Calculated properties

r2SCAN shifted to the HSE06 gap predicts that rhombohedral KHf2(AsO4)3 (space group R-3c, no. 167) has a n(E ⊥ c) at 589 nm of 1.69 and a n_c(589 nm) of 1.71.